Q: What does SevenNet-0+D3(BJ) (machine-learned potential) give for a lead-for-silver substitution (Pb_Ag) (4-fold site) in Ag6GeSO8 (space group #141) (1 in every 12 substituted)?
A: The substitution energy is -1.76 eV.

Q: What does r2SCAN meta-GGA give for a germanium-for-gallium substitution (Ge_Ga) in SnGa2MgAs4 (space group #121) (1 in every 8 substituted)?
A: The substitution energy is 1.39 eV.